First-principles data

We ran RPBE//rev-vdW-DF2 on the reaction MoCp(CO)2(NO)(g) + 3/4 chd(g) → Mo(s) + 3/4 C6H6(g) + CpH(g) + 3/2 CO2(g) + 1/2 HCN(g) + 1/4 N2(g) (chd: 1,3-cyclohexadiene) (remark: this method missed its lab check, putting depositions too far uphill) and found that its ΔE$_{elec}$ of reaction is -1.16 eV, its ΔG at 200 °C with each gas at 1 bar is -2.65 eV, its ΔG at 300 °C with each gas at 1 bar is -2.93 eV and its ΔG at 400 °C with each gas at 1 bar is -3.22 eV.